Computed values

Crystal; Space group; System; Functional; Remark; Substitutional energy [eV]
β-TaNO; -; substitutional Zr on the Ta site, 1 out of 8; vdW-DF3-opt2; doubtful: it includes the strain energy of another functional's geometry; 0.3
Sr2AgAuO4; C2/m; Ca substituting for Sr, 1 in 6; HSE06; doubtful: it includes the strain energy of another functional's geometry; -0.1
ScRh3Si7; No. 167; substitutional As on the Si site (8-fold site), 1 out of 28; r²SCAN+D3(BJ); doubtful: it includes the strain energy of another functional's geometry; 1.1
BaMg2Sb2; No. 15; substitutional Te on the Sb site, 1 out of 16; HSE06; doubtful: it includes the strain energy of another functional's geometry; 0.2